Within DFT-r2SCAN, Ta2Nb3 in C2/m is found to have a CIE 1976 lightness of 75, an a* (CIELAB colour) of 3, a b* value of -3 and a CIELAB chroma C* of 4.

Within DFT-r2SCAN, YbPdSn in Pnma is found to have a CIE 1976 lightness of 75, an a* (CIELAB colour) of 4, a b* value of 0.00 and a CIELAB chroma C* of 4.

Within DFT-r2SCAN, TaRh2Zn in Fm-3m, no. 225 is found to have a CIE 1976 lightness of 70, an a* (CIELAB colour) of 10, a b* value of -8 and a CIELAB chroma C* of 12.

Within DFT-r2SCAN, Mg2Rh4AlGe in P4/mmm is found to have a CIE 1976 lightness of 77, an a* (CIELAB colour) of 0.00, a b* value of 2 and a CIELAB chroma C* of 2.

V5Zn in Cmmm, no. 65 was studied in DFT-r2SCAN, where its CIE 1976 lightness equals 78, its a* (CIELAB colour) equals 0.00, its b* value equals 2 and its CIELAB chroma C* equals 2.

MgNi in Pm-3m was studied in DFT-r2SCAN, where its CIE 1976 lightness equals 79, its a* (CIELAB colour) equals 1, its b* value equals 13 and its CIELAB chroma C* equals 13.

ScNi5 in P6/mmm, no. 191 was studied in DFT-r2SCAN, where its CIE 1976 lightness equals 83, its a* (CIELAB colour) equals 0.00, its b* value equals 3 and its CIELAB chroma C* equals 3.

Within DFT-r2SCAN, SrNiRuB2 in I-4m2, no. 119 is found to have a CIE 1976 lightness of 72, an a* (CIELAB colour) of 3, a b* value of 7 and a CIELAB chroma C* of 8.

B2 UBi was studied in r2SCAN+rVV10, where its CIE 1976 lightness equals 77, its a* (CIELAB colour) equals -5, its b* value equals 8 and its CIELAB chroma C* equals 9.

YScAu2Si2 in P3m1, no. 156 was studied in DFT-r2SCAN, where its CIE 1976 lightness equals 80, its a* (CIELAB colour) equals 0.00, its b* value equals 4 and its CIELAB chroma C* equals 4.

MnNi6Rh in P4/mmm, no. 123 was studied in DFT-r2SCAN, where its CIE 1976 lightness equals 84, its a* (CIELAB colour) equals 0.00, its b* value equals 1 and its CIELAB chroma C* equals 1.

Hf3Ni2CuAl3 in P-62m, no. 189 was studied in DFT-r2SCAN, where its CIE 1976 lightness equals 81, its a* (CIELAB colour) equals 0.00, its b* value equals -1 and its CIELAB chroma C* equals 1.

Within DFT-r2SCAN, Y3Ni2Sn3 in Cmcm is found to have a CIE 1976 lightness of 73, an a* (CIELAB colour) of 2, a b* value of 1 and a CIELAB chroma C* of 2.

BaAg4Al6 in P-6m2, no. 187 was studied in DFT-r2SCAN, where its CIE 1976 lightness equals 84, its a* (CIELAB colour) equals 3, its b* value equals 1 and its CIELAB chroma C* equals 3.

Ba6AgAu5 in Immm, no. 71 was studied in DFT-r2SCAN, where its CIE 1976 lightness equals 65, its a* (CIELAB colour) equals 2, its b* value equals -6 and its CIELAB chroma C* equals 6.

Within DFT-r2SCAN, Hf2TiN in Immm is found to have a CIE 1976 lightness of 78, an a* (CIELAB colour) of -1, a b* value of 7 and a CIELAB chroma C* of 8.